Task: estimate the r2SCAN meta-GGA result for hydrogen interstitial defect in amorphous In-Ga-Mg oxide of metal composition In:Ga:Mg = 1:1:1 (q = -1, H–In = 1.91 and 1.95 Å, nearest O at 2.66 Å from H) (remark: a learned potential made the glass; this method's wavenumbers just missed their lab check).
Answer: ω_max of H (harmonic) 1473 cm⁻¹ and Bader charge of H -0.49 e